Computed values

Compound & Symmetry & Theory & Result \\
\hline
TiWCr$_{4}$ & F-43m & r²SCAN & interband part of Im ε(ω) at a photon energy of 3 eV 25; interband part of Im ε(ω) at a photon energy of 5 eV 13 \\
KAgPb$_{2}$ & Cmcm & r²SCAN & interband part of Im ε(ω) at a photon energy of 3 eV 14; interband part of Im ε(ω) at a photon energy of 5 eV 3.4 \\
HfTiSnC & P63mc & r²SCAN & interband part of Im ε(ω) at a photon energy of 0.5 eV 24; interband part of Im ε(ω) at a photon energy of 0.75 eV 36; interband part of Im ε(ω) at a photon energy of 1 eV 24; interband part of Im ε(ω) at a photon energy of 1.25 eV 16; interband part of Im ε(ω) at a photon energy of 1.5 eV 16; interband part of Im ε(ω) at a photon energy of 2 eV 18 \\
Sr$_{2}$AuGe & P2$_{1}$/m & r²SCAN & interband part of Im ε(ω) at a photon energy of 3 eV 8.2; interband part of Im ε(ω) at a photon energy of 5 eV 4.7 \\
Ni$_{3}$ZnSi$_{2}$ & P6/mmm & r²SCAN & interband part of Im ε(ω) at a photon energy of 0.5 eV 22; interband part of Im ε(ω) at a photon energy of 0.75 eV 21; interband part of Im ε(ω) at a photon energy of 1 eV 24; interband part of Im ε(ω) at a photon energy of 1.25 eV 28; interband part of Im ε(ω) at a photon energy of 1.5 eV 28; interband part of Im ε(ω) at a photon energy of 2 eV 20 \\
Ba$_{2}$Pt$_{6}$GaAs & R-3m & r²SCAN & interband part of Im ε(ω) at a photon energy of 3 eV 13; interband part of Im ε(ω) at a photon energy of 5 eV 5.8 \\
TaVAl$_{2}$ & I4/mmm & r²SCAN & interband part of Im ε(ω) at a photon energy of 3 eV 15; interband part of Im ε(ω) at a photon energy of 5 eV 10 \\
IrPdAl2 & P4/mmm & r²SCAN & interband part of Im ε(ω) at a photon energy of 3 eV 9.7; interband part of Im ε(ω) at a photon energy of 5 eV 6.3 \\
Ba$_{2}$PdGe$_{6}$ & P-3m1 & r²SCAN & interband part of Im ε(ω) at a photon energy of 0.5 eV 18; interband part of Im ε(ω) at a photon energy of 0.75 eV 21; interband part of Im ε(ω) at a photon energy of 1 eV 24; interband part of Im ε(ω) at a photon energy of 1.25 eV 24; interband part of Im ε(ω) at a photon energy of 1.5 eV 27; interband part of Im ε(ω) at a photon energy of 2 eV 18 \\
Ca$_{3}$Rh$_{2}$Cu & P4/mmm & r²SCAN & interband part of Im ε(ω) at a photon energy of 0.5 eV 63; interband part of Im ε(ω) at a photon energy of 0.75 eV 64; interband part of Im ε(ω) at a photon energy of 1 eV 37; interband part of Im ε(ω) at a photon energy of 1.25 eV 24; interband part of Im ε(ω) at a photon energy of 1.5 eV 19; interband part of Im ε(ω) at a photon energy of 2 eV 11 \\
V$_{2}$Ni$_{9}$Zn & P4/mmm & r²SCAN & interband part of Im ε(ω) at a photon energy of 3 eV 16; interband part of Im ε(ω) at a photon energy of 5 eV 6.3 \\
Ca$_{3}$Pd$_{2}$Ge$_{3}$ & Cmcm & r²SCAN & interband part of Im ε(ω) at a photon energy of 3 eV 9.0; interband part of Im ε(ω) at a photon energy of 5 eV 5.9 \\
SrY$_{3}$Fe & Pm-3m & r²SCAN & interband part of Im ε(ω) at a photon energy of 3 eV 9.4; interband part of Im ε(ω) at a photon energy of 5 eV 3.8 \\
LaAg$_{10}$Zn$_{2}$ & Fmmm & r²SCAN & interband part of Im ε(ω) at a photon energy of 3 eV 5.2; interband part of Im ε(ω) at a photon energy of 5 eV 4.8 \\
NaCu$_{6}$Se$_{4}$ & R-3m & r²SCAN & interband part of Im ε(ω) at a photon energy of 3 eV 3.7; interband part of Im ε(ω) at a photon energy of 5 eV 6.7 \\
W$_{6}$Ni$_{6}$C & Fd-3m & r²SCAN & interband part of Im ε(ω) at a photon energy of 3 eV 20; interband part of Im ε(ω) at a photon energy of 5 eV 11 \\